compound & symmetry & system & functional & calculated largest energy gap near the Fermi level [eV] & calculated E$_{gap}$ (HOMO-LUMO) [eV] \\
\hline
monoclinic ZnWO$_{4}$ & P2/c, monoclinic & - & HSE06@PBE & 4.778 & 4.778 \\
Bi1 Br2 F2 Na1 & P4mm & v(Na)^{0} center, (001)-oriented, in-plane biaxial strain of +2%, supercell size 24 atoms & LDA & 1.438 & 0.000 \\
tetragonal GaAl$_{6}$Sb$_{7}$ & I-4m2, tetragonal & - & PW91 & 1.069 & 1.069 \\
tetragonal ordered Mg$_{0.2}$Cd$_{0.8}$Te & I-4m2, tetragonal & - & LDA & 0.885 & 0.885 \\
rhombohedral SnBiSbTe$_{4}$ & R3m, rhombohedral & neutral Sn on the Bi site (Sn$_\text{Bi}$), 28-atom supercell & r2SCAN+rVV10 & 0.250 & 0.000 \\
monoclinic NaV$_{3}$O$_{8}$ & P2$_{1}$/m, monoclinic & - & HSE03 & 2.741 & 2.741 \\
monoclinic ordered Zr$_{0.25}$Ti$_{0.75}$O$_{2}$ & Pm, monoclinic & F replacing O (F$_\text{O}$) (site 6 of 8), dopant: F, 12.5% & LDA & 3.364 & 0.000 \\
orthorhombic Li$_{3}$BS$_{3}$ & Pnma, orthorhombic & - & LDA & 2.857 & 2.857 \\